DFT results

According to r2SCAN meta-GGA, WPd3 in No. 139 (+1% [110] uniaxial strain) has a DOS within ~0.2 eV of E_F of 0.628 states/eV per atom, an average band velocity magnitude at E_F of 4.129 10⁵ m/s, an energy relative to the unstrained structure of 1.317 meV per atom and a uniaxial stress (tension positive) of 2.742 GPa.

According to MS1, ScTiFe4 in No. 216 (remark: doubtful) has a DOS within ~0.2 eV of E_F of 0.550 states/eV per atom, a spin polarization around the Fermi energy of -2.52 % and a largest on-site spin moment of 2.157 Bohr magnetons.

At the HSE06 hybrid DFT level, ZrRhNiZn in No. 216 shows a DOS within ~0.2 eV of E_F of 0.567 states/eV per atom and an average band velocity magnitude at E_F of 4.992 10⁵ m/s.

According to r2SCAN meta-GGA, Ti4GaSiN2 in P-6m2 has a DOS within ~0.2 eV of E_F of 0.464 states/eV per atom.

According to DFT (PBEsol), SrMgGa3 in I-4m2 has a DOS within ~0.2 eV of E_F of 0.265 states/eV per atom, a Voigt–Reuss–Hill shear modulus of 37.82 GPa, an isotropic Young's modulus in the Voigt–Reuss–Hill (VRH) scheme of 90.77 GPa, a C11 of 87.04 GPa, a C12 of 35.94 GPa and a C13 of 26.07 GPa.

At the HSEsol level, BaAu2BAs in No. 107 (cell parameters taken from BaIr2BAs) shows a DOS within ~0.2 eV of E_F of 0.409 states/eV per atom.

According to optB88-vdW, NiPdAgIn in Pmmm has a DOS within ~0.2 eV of E_F of 0.282 states/eV per atom.

According to r²SCAN+SOC, In2N in No. 166 has a DOS within ~0.2 eV of E_F of 0.246 states/eV per atom.

At the DFT (PBEsol) level, Ta2CdC in No. 194 shows a DOS within ~0.2 eV of E_F of 0.319 states/eV per atom, a Voigt–Reuss–Hill shear modulus of 100.3 GPa, an isotropic Young's modulus in the Voigt–Reuss–Hill (VRH) scheme of 254.4 GPa, a C11 of 332.0 GPa, a C12 of 130.8 GPa and a C13 of 113.1 GPa.

According to r2SCAN meta-GGA, La4Mg3Ga in No. 166 (P = 3 GPa) has a DOS within ~0.2 eV of E_F of 0.942 states/eV per atom.

According to HSE12, Ti2SiO in No. 160 has a DOS within ~0.2 eV of E_F of 0.357 states/eV per atom and an average band velocity magnitude at E_F of 4.034 10⁵ m/s.

At the HSE06 hybrid DFT level, ScInCdAl in No. 47 shows a DOS within ~0.2 eV of E_F of 0.272 states/eV per atom, a Voigt–Reuss–Hill shear modulus of 48.85 GPa, an isotropic Young's modulus in the Voigt–Reuss–Hill (VRH) scheme of 120.2 GPa, a ν_VRH of 0.230, a longitudinal acoustic velocity (polycrystalline average) of 4.786 km/s and an isotropic aggregate V_S of 2.833 km/s.

According to r²SCAN+SOC, Ti3MoAl4 in No. 12 has a DOS within ~0.2 eV of E_F of 0.669 states/eV per atom.

At the DFT (PBEsol) level, Mg2LuAg in F-43m shows a DOS within ~0.2 eV of E_F of 0.595 states/eV per atom, an average band velocity magnitude at E_F of 4.915 10⁵ m/s, a Voigt–Reuss–Hill shear modulus of 25.77 GPa, an isotropic Young's modulus in the Voigt–Reuss–Hill (VRH) scheme of 67.50 GPa, a C11 of 73.65 GPa and a C12 of 51.83 GPa.

At the r²SCAN+rVV10 level, Cd2Pb2BiAs3 in C2 (on the lattice of Cd2Sn2BiAs3) shows a DOS within ~0.2 eV of E_F of 0.056 states/eV per atom.

According to SG4, LaIr5Al2 in No. 139 has a DOS within ~0.2 eV of E_F of 0.512 states/eV per atom, a Voigt–Reuss–Hill shear modulus of 115.4 GPa, an isotropic Young's modulus in the Voigt–Reuss–Hill (VRH) scheme of 295.1 GPa, a C11 of 360.4 GPa, a C12 of 145.3 GPa and a C13 of 161.0 GPa.

At the LDA (VWN) level, RhPt2Al2 in No. 164 shows a DOS within ~0.2 eV of E_F of 0.219 states/eV per atom.

At the DFT (PBEsol) level, La2TaNb3Rh4 in No. 21 shows a DOS within ~0.2 eV of E_F of 0.643 states/eV per atom, a Voigt–Reuss–Hill shear modulus of 46.51 GPa, an isotropic Young's modulus in the Voigt–Reuss–Hill (VRH) scheme of 125.5 GPa, a ν_VRH of 0.349, a longitudinal acoustic velocity (polycrystalline average) of 4.641 km/s and an isotropic aggregate V_S of 2.234 km/s.

According to AM05, Ba3Al2Zn in No. 123 has a DOS within ~0.2 eV of E_F of 0.774 states/eV per atom.

According to DFT (PBEsol), SnGe3 in No. 166 (+3% strain along the [11-20] axis, no transverse cell relaxation) has a DOS within ~0.2 eV of E_F of 0.074 states/eV per atom, an energy relative to the unstrained structure of 7.396 meV per atom and a uniaxial stress (tension positive) of 3.006 GPa.

At the r2SCAN meta-GGA level, Ca2FeO2F2 in No. 139 shows a DOS within ~0.2 eV of E_F of 0.156 states/eV per atom, a spin polarization around the Fermi energy of -64.84 % and a largest on-site spin moment of 3.203 Bohr magnetons.

According to HSE06 hybrid DFT, V6CO2 in No. 162 has a DOS within ~0.2 eV of E_F of 0.515 states/eV per atom.

According to LAK, Ta2WNbC4 in No. 65 has a DOS within ~0.2 eV of E_F of 0.326 states/eV per atom.

According to TM, Mg2PtPd in No. 65 has a DOS within ~0.2 eV of E_F of 0.221 states/eV per atom and an average band velocity magnitude at E_F of 10.22 10⁵ m/s.

According to r2SCAN meta-GGA, NbRuGe in No. 187 has a DOS within ~0.2 eV of E_F of 0.468 states/eV per atom, an average band velocity magnitude at E_F of 6.005 10⁵ m/s, a free-carrier plasma energy averaged over all directions of 5.557 eV, a Drude plasma frequency for light polarized in the basal plane of 4.795 eV, an intraband plasma frequency ω_p (E ∥ c) of 6.830 eV and a ρ × λ (directional average) of 10.34 10⁻¹⁶ Ω m².

At the HSE06 hybrid DFT level, infinite-layer SrCuO2 in P4/mmm (+1.2% uniaxial strain along [110]) shows a DOS within ~0.2 eV of E_F of 0.141 states/eV per atom.

At the r2SCAN meta-GGA level, YAuIn5 in No. 123 shows a DOS within ~0.2 eV of E_F of 0.392 states/eV per atom.

According to rev-vdW-DF2, Fe7Al2 in No. 164 (P = 3 GPa) has a DOS within ~0.2 eV of E_F of 0.866 states/eV per atom, a spin polarization around the Fermi energy of -20.36 % and a largest on-site spin moment of 2.324 Bohr magnetons.

At the mBEEF level, 2H-niobium diselenide (+4.5% biaxial strain in (0001), no Poisson relaxation) shows a DOS within ~0.2 eV of E_F of 1.088 states/eV per atom.

At the r²SCAN+SOC level, WMoN in No. 12 shows a DOS within ~0.2 eV of E_F of 0.514 states/eV per atom.

At the rSCAN level, rutile tantalum dioxide shows a DOS within ~0.2 eV of E_F of 0.406 states/eV per atom.

According to WC, CdCo2P2 in No. 139 ((100) biaxial strain, ε = +1.5%) has a DOS within ~0.2 eV of E_F of 0.636 states/eV per atom.